Simulation summary

formula; case; method; remark; smallest interatomic distance between non-bonded adsorbate Cl and surface Ge atoms [Å]; largest Si-Cl bond length change, adsorbed minus free molecule [Å]
SiCl4 on the bare (110) surface of rutile GeO2; non-dissociative adsorption, θ = 0.93 nm⁻²; r2SCAN+rVV10; at best metastable, as a reacted form is lower in r2SCAN+rVV10; 2.98; -0.024